Compound  Symmetry  System  Functional  Remark  E$_{b}$ of interstitial B to the vacancy (no ZPE, E$_{b}$ > 0 for attraction) [eV]  Energy released when the vacancy captures an interstitial B atom (positive if exothermic, with r²SCAN zero-point correction) [eV]
AuAl$_{2}$ (purple plague)  Fm-3m  bound B–vacancy pair, with the vacancy on the Au site,, boron with 8 Al in its first coordination shell  r2SCAN+rVV10 on rescaled r2SCAN geometries  not checked against measurements; the lowest interstitial has a host atom off its site, which may take a high barrier to reach  3.81  3.81
ZrC (zirconium carbide)  Fm-3m  bound B–vacancy pair, with the vacancy on the Zr site,, B with 4 C in its coordination shell, host C pushed out of the lattice sites  RPBE on rescaled r2SCAN geometries  not checked against measurements; the lone vacancy reconstructs, with host C displaced off the lattice sites  3.54  3.58